Simulation summary

compound  case  theory  remark  result
low-density a-InGaZnO4 (ρ = 5.53 g/cm³)  O atom (bonded to 3 In and 1 Ga at 1.83 to 2.48 Å), defect-free, quenched sample 8  HSE06 on r2SCAN geometries  such values missed their lab check; a learned potential made the glass  ¹⁷O NMR quadrupolar coupling parameter C_Q -2.63 MHz
amorphous In-Zn oxide (In:Zn = 5:1)  O atom (bonded to 3 In and 1 Zn; 2.37 Å from the defect) at interstitial H (charge +1; as a hydroxyl; nearest metals In at 2.4 Å, In at 2.5 Å, In at 2.6 Å, In at 2.8 Å and In at 3.3 Å)  r²SCAN  such values missed their lab check; a learned potential made the glass  ¹⁷O NMR quadrupolar coupling parameter C_Q -2.80 MHz; η (EFG) 0.72
amorphous In-Ga-Zn-O (In:Ga:Zn = 4:1:1)  O atom (bonded to 3 In and 1 Zn; 3.87 Å from the defect) at an O vacancy holding one H (charge +1; as H on metal; the missing O was bonded to 1 In and 2 Ga; nearest metals Ga at 1.8 Å, In at 2.3 Å, Ga at 2.7 Å, In at 3.6 Å and In at 3.6 Å)  HSE06 on r2SCAN geometries  such values missed their lab check; a learned potential made the glass  ¹⁷O NMR quadrupolar coupling parameter C_Q -2.49 MHz
amorphous In-Ga-Zn oxide (In:Ga:Zn = 1:2:1)  O atom (bonded to 1 In, 1 Ga and 1 Zn; 3.64 Å from the defect) at interstitial H (charge -1; as a hydroxyl; nearest metals Ga at 2.4 Å, In at 2.5 Å, Ga at 2.8 Å, Ga at 2.9 Å and In at 3.0 Å)  r²SCAN  such values missed their lab check; a learned potential made the glass; it may ionize in a larger cell; metals trap two of the electrons, and in HSE06 such forms are almost never as stable as charge +1; includes a lasting rearrangement of the glass; the sign means little, as η is near 1  ¹⁷O NMR quadrupolar coupling parameter C_Q 5.15 MHz; η (EFG) 0.91
amorphous In-Ga-Zn-O (In:Ga:Zn = 3:1:2)  O atom (bonded to 1 In and 3 Zn; 3.79 Å from the defect) at an O vacancy holding one H (charge +1; as H on metal; the missing O was bonded to 2 In and 1 Ga; nearest metals In at 2.0 Å, In at 2.4 Å, Ga at 2.4 Å, Ga at 3.2 Å and Zn at 3.5 Å)  HSE06 on r2SCAN geometries  such values missed their lab check; a learned potential made the glass  ¹⁷O NMR quadrupolar coupling parameter C_Q 3.18 MHz
amorphous In-Ga-Zn-O (In:Ga:Zn = 2:2:1)  O atom (bonded to 1 In, 1 Ga and 1 Zn; 2.71 Å from the defect) at interstitial H (charge -1; as H on metal; nearest metals Ga at 1.6 Å, In at 2.5 Å, Zn at 3.3 Å, Zn at 3.3 Å and In at 3.3 Å)  r²SCAN  such values missed their lab check; a learned potential made the glass; usually not the lowest form at this charge  ¹⁷O NMR quadrupolar coupling parameter C_Q 5.08 MHz; η (EFG) 0.57
amorphous InGaO_x (In/Ga = 2/1)  O atom (bonded to 1 In and 2 Ga; 2.76 Å from the defect) at an O vacancy holding one H (charge -1; as H on metal; the missing O was bonded to 2 In and 1 Ga; nearest metals In at 1.8 Å, In at 2.2 Å, Ga at 2.9 Å, Ga at 3.2 Å and Ga at 3.2 Å)  HSE06 on r2SCAN geometries  such values missed their lab check; a learned potential made the glass; it may ionize in a larger cell; metals trap two of the electrons, and in HSE06 such forms are almost never as stable as charge +1  ¹⁷O NMR quadrupolar coupling parameter C_Q 5.22 MHz
amorphous GaZnO_x (Ga/Zn = 1/5)  O atom (bonded to 4 Zn; 2.85 Å from the defect) at an O vacancy holding two H (charge 0; as two H on metals; the missing O was bonded to 2 Ga and 1 Zn; nearest metals Ga at 1.7 Å, Zn at 1.9 Å, Ga at 2.9 Å, Zn at 3.4 Å and Zn at 3.6 Å)  r²SCAN  such values missed their lab check; a learned potential made the glass; includes a lasting rearrangement of the glass  ¹⁷O NMR quadrupolar coupling parameter C_Q 1.77 MHz; η (EFG) 0.50
amorphous In-Ga-Zn-O (In:Ga:Zn = 4:2:3)  O atom (bonded to 3 In and 1 Zn at 2.02 to 2.33 Å), defect-free, quenched sample 1  r2SCAN with semicore states  such values missed their lab check; a learned potential made the glass  ¹⁷O NMR quadrupolar coupling parameter C_Q -1.80 MHz
Ga2O3 (amorphous)  O atom (bonded to 3 Ga; 2.45 Å from the defect) at an O vacancy holding one H (charge +1; as H on metal; the missing O was bonded to 3 Ga; nearest metals Ga at 1.7 Å, Ga at 1.8 Å, Ga at 2.4 Å, Ga at 3.0 Å and Ga at 3.1 Å)  r²SCAN  such values missed their lab check; a learned potential made the glass; includes a lasting rearrangement of the glass  ¹⁷O NMR quadrupolar coupling parameter C_Q 6.54 MHz; η (EFG) 0.33
amorphous In-Ga-Zn-O (In:Ga:Zn = 1:4:1)  O atom (bonded to 3 Ga; 2.49 Å from the defect) at an O vacancy holding two H (charge +2; as one H on metal and a hydroxyl; the missing O was bonded to 1 In and 2 Ga; nearest metals Ga at 1.6 Å, Ga at 2.0 Å, In at 2.6 Å, Ga at 3.2 Å and Ga at 3.3 Å)  r²SCAN  such values missed their lab check; a learned potential made the glass  ¹⁷O NMR quadrupolar coupling parameter C_Q 5.98 MHz; η (EFG) 0.71
amorphous GaZnO_x (Ga/Zn = 5/1)  O atom (bonded to 2 Ga and 1 Zn at 1.84 to 2.01 Å), defect-free, quenched sample 2  r2SCAN with semicore states  such values missed their lab check; a learned potential made the glass  ¹⁷O NMR quadrupolar coupling parameter C_Q 5.68 MHz
amorphous In-Ga-Zn-O (In:Ga:Zn = 2:1:3)  O atom (bonded to 2 In and 2 Zn; 2.95 Å from the defect) at an O vacancy holding one H (charge -1; as H on metal; the missing O was bonded to 2 In and 1 Zn; nearest metals Zn at 1.8 Å, In at 2.1 Å, In at 2.3 Å, In at 3.3 Å and In at 3.4 Å)  HSE06 on r2SCAN geometries  such values missed their lab check; a learned potential made the glass; metals trap two of the electrons, and in HSE06 such forms are almost never as stable as charge +1; includes a lasting rearrangement of the glass  ¹⁷O NMR quadrupolar coupling parameter C_Q -2.03 MHz
amorphous In-Ga-Zn-O (In:Ga:Zn = 5:1:6)  O atom (of a hydroxyl; neighbours Zn at 2.05 Å (which has 4 O), In at 2.15 Å (4 O), Zn at 2.24 Å (5 O); H at 0.974 Å; 0.97 Å from the defect) at interstitial H (charge -1; as a hydroxyl; nearest metals Zn at 2.4 Å, Zn at 2.5 Å, In at 2.5 Å, Zn at 2.5 Å and In at 2.9 Å)  HSE06 on r2SCAN geometries  such values missed their lab check; a learned potential made the glass; metals trap two of the electrons, and in HSE06 such forms are almost never as stable as charge +1; includes a lasting rearrangement of the glass; the sign means little, as η is near 1  ¹⁷O NMR quadrupolar coupling parameter C_Q 6.10 MHz; η (EFG) 0.81
In2O3 (amorphous)  O atom (bonded to 4 In; 2.34 Å from the defect) at interstitial H (charge -1; as a hydroxyl; nearest metals In at 2.5 Å, In at 2.5 Å, In at 2.6 Å, In at 2.8 Å and In at 2.8 Å)  r²SCAN  such values missed their lab check; a learned potential made the glass; it may ionize in a larger cell; metals trap two of the electrons, and in HSE06 such forms are almost never as stable as charge +1; includes a lasting rearrangement of the glass  ¹⁷O NMR quadrupolar coupling parameter C_Q 3.99 MHz; η (EFG) 0.33
amorphous In-Ga-Zn-O (In:Ga:Zn = 3:2:1)  O atom (bonded to 1 In, 1 Ga and 1 Zn; 3.19 Å from the defect) at an O vacancy holding two H (charge +2; as one H on metal and a hydroxyl; the missing O was bonded to 2 In and 1 Zn; nearest metals In at 1.9 Å, Zn at 2.3 Å, In at 2.6 Å, Ga at 2.9 Å and Ga at 3.3 Å)  HSE06 on r2SCAN geometries  such values missed their lab check; a learned potential made the glass  ¹⁷O NMR quadrupolar coupling parameter C_Q 4.22 MHz
amorphous In-Ga-Zn oxide (In:Ga:Zn = 1:3:6)  O atom (bonded to 1 Ga and 2 Zn; to 1 Ga and 3 Zn without the defect; 2.62 Å from the defect) at an O vacancy (charge 0; the missing O was bonded to 1 Ga and 3 Zn; nearest metals Zn at 2.1 Å, Zn at 2.1 Å, Zn at 2.5 Å, Ga at 2.6 Å and Ga at 3.1 Å)  r²SCAN  such values missed their lab check; a learned potential made the glass  ¹⁷O NMR quadrupolar coupling parameter C_Q 2.87 MHz; η (EFG) 0.27
amorphous In-Ga-Zn-O (In:Ga:Zn = 1:1:4)  O atom (bonded to 1 Ga and 3 Zn at 1.86 to 2.14 Å), defect-free, quenched sample 3  r²SCAN  such values missed their lab check; a learned potential made the glass  ¹⁷O NMR quadrupolar coupling parameter C_Q -2.44 MHz; η (EFG) 0.61
amorphous InGaO_x (In/Ga = 1/1)  O atom (bonded to 1 In and 2 Ga at 1.86 to 2.10 Å), defect-free, quenched sample 3  HSE06 on r2SCAN geometries  such values missed their lab check; a learned potential made the glass  ¹⁷O NMR quadrupolar coupling parameter C_Q 4.77 MHz
amorphous In-Ga-Zn-O (In:Ga:Zn = 1:1:2)  O atom (bonded to 2 In, 1 Ga and 1 Zn; 3.35 Å from the defect) at an O vacancy (charge 0; the missing O was bonded to 2 In and 2 Zn; nearest metals Zn at 1.7 Å, In at 1.7 Å, In at 2.3 Å, Zn at 3.0 Å and Ga at 3.5 Å)  LAK on r2SCAN geometries  such values missed their lab check; a learned potential made the glass; the structure isn't a minimum in HSE06  ¹⁷O NMR quadrupolar coupling parameter C_Q -1.67 MHz
amorphous InZnO_x (In/Zn = 1/5)  O atom (bonded to 1 In and 3 Zn; 3.12 Å from the defect) at an O vacancy holding one H (charge +1; as H on metal; the missing O was bonded to 4 Zn; nearest metals Zn at 1.8 Å, Zn at 1.8 Å, Zn at 2.4 Å, Zn at 2.9 Å and Zn at 3.1 Å)  HSE06 on r2SCAN geometries  such values missed their lab check; a learned potential made the glass  ¹⁷O NMR quadrupolar coupling parameter C_Q 1.29 MHz
amorphous In-Ga-Zn-O (In:Ga:Zn = 2:1:1)  O atom (bonded to 2 In and 1 Zn at 1.94 to 2.11 Å), defect-free, quenched sample 4  HSE06 on r2SCAN geometries  such values missed their lab check; a learned potential made the glass  ¹⁷O NMR quadrupolar coupling parameter C_Q -5.71 MHz
amorphous In-Ga-Zn-O (In:Ga:Zn = 5:1:3)  O atom (neighbours In at 2.09 Å (which has 5 O), In at 2.11 Å (5 O), In at 2.15 Å (5 O); 1.93 Å from the defect) at an O vacancy (charge +2; the missing O was bonded to 4 In; nearest metals In at 2.1 Å, In at 2.4 Å, In at 2.5 Å, In at 2.6 Å and Zn at 3.7 Å)  r²SCAN  such values missed their lab check; a learned potential made the glass  ¹⁷O NMR quadrupolar coupling parameter C_Q 4.88 MHz; η (EFG) 0.44
amorphous In-Ga-Zn oxide (In:Ga:Zn = 2:3:1)  O atom (bonded to 1 In, 1 Ga and 2 Zn; 3.20 Å from the defect) at an O vacancy holding one H (charge -1; as H on metal; the missing O was bonded to 1 In, 2 Ga and 1 Zn; nearest metals Zn at 1.5 Å, Ga at 1.8 Å, Ga at 2.1 Å, Zn at 2.6 Å and In at 3.6 Å)  HSE06 on r2SCAN geometries  such values missed their lab check; a learned potential made the glass; metals trap two of the electrons, and in HSE06 such forms are almost never as stable as charge +1  ¹⁷O NMR quadrupolar coupling parameter C_Q 4.71 MHz